Simulation summary

Task: estimate the GGA-PBEsol result for ordered Sr0.5Ca0.5S (P4/mmm, #123) (ε_biax = +3% in the (001) plane, all other strains zero).
Answer: energy relative to the unstrained structure 17.55 meV atom⁻¹ and half-trace of the in-plane stress tensor (compression negative) 3.727 GPa

Q: What does r²SCAN give for ordered Hf0.5Zr0.25Ti0.25O2 (Cmm2, #35) (-1.2% (001) biaxial strain)?
A: The energy relative to the unstrained structure is 4.181 meV atom⁻¹ and the half-trace of the in-plane stress tensor (compression negative) is -4.684 GPa.

Q: What does PET-OMat-S (machine-learned potential) give for Ga2Co2LaB (P4/mmm, #123) (under +3.38% shear between [100] and [001])?
A: The energy relative to the unstrained structure is 4.101 meV atom⁻¹ and the shear stress σ_s is 2.510 GPa.

Q: What does GGA-PBEsol give for Mg2In3GaO8 (R-3m) (-1.2% biaxial strain in the (11-20) plane)?
A: The energy relative to the unstrained structure is 2.812 meV atom⁻¹ and the half-trace of the in-plane stress tensor (compression negative) is -3.078 GPa.

Q: What does PET-OMat-S (machine-learned potential) give for RuTaAs (F-43m, #216) (ε_biax = +3% in the (111) plane, all other strains zero)?
A: The energy relative to the unstrained structure is 36.08 meV atom⁻¹ and the half-trace of the in-plane stress tensor (compression negative) is 10.07 GPa.

Q: What does r2SCAN+rVV10 give for dimagnesium tricarbide (C2/m, #12) (-1.5% (100) biaxial strain)?
A: The energy relative to the unstrained structure is 2.560 meV atom⁻¹ and the half-trace of the in-plane stress tensor (compression negative) is -2.488 GPa.

Task: estimate the PBEsol+D3 result for Al2GaP2As (I-4m2, #119) (uniaxial strain ε = +4.5% along [110]).
Answer: energy relative to the unstrained structure 11.13 meV atom⁻¹ and stress along the uniaxial loading direction (positive for tension) 3.972 GPa

Task: estimate the PET-OMAD-S (machine-learned potential) result for half-Heusler SnPtZr (uniaxial [001] strain of +3%, laterally clamped).
Answer: energy relative to the unstrained structure 11.65 meV atom⁻¹ and stress along the uniaxial loading direction (positive for tension) 5.722 GPa